formula  space group  case  functional  remark  result
B5P3As2  Imm2  Se substituting for P (site 2 of 2), 1 in 9  r²SCAN+rVV10  doubtful: it includes the strain energy of another functional's geometry  substitution energy 2.5 eV
monoclinic AgCuS2  P2_1/c  -  PBEsol+D3(BJ)  -  computed VBM–CBM gap 0.0 eV
Cu2Cd3Sn3O8  C2  neutral Cd-on-Sn antisite (site 1 of 2), 32-atom cell  r2SCAN  -  mean outward relaxation of the nearest neighbours around the defect 0.134 Å; maximum host-atom displacement 0.488 Å
trigonal Ge5Si7  P3m1  neutral point defect v_Si (site 4 of 7), 48-atom cell, Si-rich  PET-OMat-S (machine-learned potential)  -  E_form 3.2 eV
hexagonal LiY3S3TeSe  P-6  -  MACE-MPA-0 (machine-learned potential)  -  highest phonon frequency at q = 0 for the cell used in the calculation 449.8 cm⁻¹; LiY3S3Se2–LiY3S3Te2 mixing energy (P-62m endmembers as reference) -3.874 meV/atom
orthorhombic Si3C  Imm2  neutral point defect v_Si (site 2 of 3), 40-atom cell, Si-rich  r2SCAN  -  E_form 1.6 eV
In2TeSe  P63mc  sheet, 2 layers  rev-vdW-DF2  doubtful  valence band maximum below the vacuum level 5.3 eV
orthorhombic Ta2VC3(010) surface  Immm  8.7 Å film  optB88-vdW  doubtful: it includes the strain energy of another functional's geometry  surface energy 1.6 J m-2
GeSb2Se4  R-3m  neutral Se vacancy (next to 3 Ge and 3 Se), under +1.5% of biaxial strain in the (0001) plane (on the ordered crystal's own axes), 28-atom cell  PBEsol  -  electronic DOS in a window of about ±0.4 eV centered on the Fermi energy 0.353 states/eV per atom
hexagonal TiNbAlC  P-6m2  point defect Cd_Al (next to 6 Al and 6 Nb), 1 in 8  r2SCAN  -  electronic DOS in a window of about ±0.4 eV centered on the Fermi energy 0.330 states/eV per atom
tetragonal Si3GeSn2  I-4m2  -  PBE  doubtful: the gap is so narrow that the bands may be inverted  electron effective mass 0.06 mₑ
trigonal Ga2PAs(11-20) surface  P3m1  7.8 Å film  HSE06@PBE  -  electron affinity χ 3.5 eV
hexagonal Hf3Sb  P6_3/mmc  -  r2SCAN  -  electronic DOS in a window of about ±0.2 eV centered on the Fermi energy 1.140 states/eV per atom
rhombohedral CdHgSSe(11-20) surface  R3m  8.5 Å film  PBEsol  -  surface energy 0.3 J m-2
wurtzite germanium carbide(10-10) surface  -  11.2 Å film, hydrogen-capped  PBEsol  -  slab thickness between the outermost non-H nuclei 9.295 Å; smallest separation between two non-hydrogen atoms 1.968 Å
ScGe2SbTe5  P3m1  neutral Sc vacancy, 36-atom cell, from the pure elements  rev-vdW-DF2  -  E_form 4.3 eV
trigonal LaY3O6  P3m1  point defect Zr_Y (site 1 of 3), 1 in 12  r2SCAN  doubtful: the moment doesn't fit the electron count, so bands are partly filled on this k-mesh  total spin magnetic moment of the cell 0.834 Bohr magnetons; largest local magnetic moment (spin contribution) 0.128 Bohr magnetons
trigonal MoSeTe  P-3m1  atomically thin sheet, 1 layer  PBE  -  computed VBM–CBM gap 1.3 eV
hexagonal YMn6Si4Ge2  P6/mmm  -  PBEsol  -  net magnetic moment μ 0.8 μB/atom
hexagonal LiPd(11-20) surface  P-6m2  9.6 Å film  PBEsol  doubtful  electronic DOS in a window of about ±0.2 eV centered on the Fermi energy 0.396 states/eV per atom
rhombohedral bismuth triselenide  R-3m  point defect As_Se (3-fold site), 4.76% As  PBE+D3  doubtful  total spin magnetic moment of the cell 0.062 Bohr magnetons; largest local magnetic moment (spin contribution) 0.006 Bohr magnetons
Sb4Se3Te3  Pmn21  -  PBE+D3(BJ)  -  hole conductivity effective mass (directional harmonic mean) 0.748 mₑ; G_H 11.70 GPa; Young's modulus (Voigt–Reuss–Hill average) 31.27 GPa; Poisson's ratio (Voigt–Reuss–Hill average) 0.336
cubic MoCoSi(110) surface  F-43m  9.8 Å film  PET-OMat-S (machine-learned potential)  -  surface energy 1.9 J m-2
tetragonal CoCuAl2(110) surface  P4/mmm  10.2 Å film  LDA  -  electronic DOS in a window of about ±0.2 eV centered on the Fermi energy 0.619 states/eV per atom; largest local magnetic moment (spin contribution) 0.012 Bohr magnetons